DFT results

With r²SCAN on r²SCAN+rVV10 geometries, we obtain for a surface Ta atom (bonded to H and 10 Ta, and to Si of the adsorbate; 0.1 Å above the adsorbate-free surface's top heavy atom; Ta-Ta 2.82 to 3.37 Å, Ta-adsorbate Si 2.84 Å) beside reacted SiH3(NiPr2) (split into C6H14NSi (on Ta) and 3 × H (on Ta)) on bare Ta(110) (coverage 0.81 per nm²) (remark: other products may be lower) a Bader charge of Ta (ground state) of 0.31 e and a Bader charge of Ta (with the core hole, counting its charge) of -0.42 e.
With r2SCAN meta-GGA, we obtain for the complex formed by a substitutional Ta impurity at the Zr site and a substitutional Ge impurity at the Zr site in monoclinic zirconium dioxide (charge -1, atom: Ta with 7 O at 1.96 to 2.27 Å, part of the defect) a Bader charge of Ta (ground state) of 2.94 e.
Calculations on an Ta atom occupying an Nb site in amorphous NbN (mean value over the sites sampled) with r2SCAN meta-GGA (remark: a learned potential made the glass) yield a Bader charge of Ta of 1.74 e, a Bader volume of Ta of 12.7 Å³, a magnetic moment of Ta of 0 μB and a distance from Ta to its nearest atom of 2.12 Å.
Calculations on the complex formed by the O vacancy and a substitutional Ta impurity at the Hf site in HZO (Pc, no. 7) (polar orthorhombic phase, Hf and Zr in alternate (001) planes, charge -1, on the O site with 2 Hf at 2.12 to 2.24 Å and 2 Zr at 2.15 to 2.26 Å, atom: Ta with 6 O at 1.96 to 2.63 Å, part of the defect) with r2SCAN meta-GGA (remark: the vacancy's electrons may be shared out unevenly) yield a Bader charge of Ta (ground state) of 1.73 e.
Calculations on an interstitial Ta atom in organosilicate glass (SiCOH) with 25% CH$_2$ bridges (charge state q = +2, lowest-energy site per supercell, averaged over supercells) with r2SCAN meta-GGA (remark: the glass is a bond-switching model) yield a Bader charge of Ta of 2.20 e and a net spin moment of 1 μB.
Calculations on Ta replacing Al at the coherent twin interface with (111) twin plane in cubic scandium trialuminide (Pm$\bar{3}$m, no. 221) (twin and matrix are mirror images) with r²SCAN (VASP) yield a Bader charge of Ta (on the site nearest the fault plane) of -0.8 e, a shortest Ta-Al distance (on the site nearest the fault plane) of 2.790 Å, a displacement of Ta off its site (on the site nearest the fault plane) of 0.20 Å, a Bader charge of Ta (far from the fault) of -0.7 e, a shortest Ta-Al distance (far from the fault) of 2.818 Å and a displacement of Ta off its site (far from the fault) of 0.01 Å.
With r²SCAN on r²SCAN+rVV10 geometries, we obtain for a Ta atom (bonded to 5 Cl, and to N of the surface) of intact adsorbed TaCl5 on NH$_2$/H-terminated Si(100)-(2×1) (one of each per dimer, all NH$_2$ on the same side of the dimer row) (0.85 nm⁻² coverage) a Bader charge of Ta (ground state) of 2.56 e.
Calculations on a Ta atom (in Cl4Ta; bonded to 4 Cl, and to 3 Pt of the surface) of the adsorbed product of the step TaCl5 → TaCl4* + Cl* on clean Pt(111) (0.94 nm⁻² coverage) with r²SCAN on r²SCAN+rVV10 geometries (remark: the program warned about the relaxation's electronic state; the product may have lower forms) yield a Bader charge of Ta (ground state) of 2.23 e, a Bader charge of Ta (with the core hole, counting its charge) of 1.78 e and an adsorbate's gain of Bader electrons with the core hole (which overstates the charge transfer) of 1.17.